First-principles data

- YGa3(BO3)3(OH)3 (space group R3): r2SCAN theoretical E_gap 5.61 eV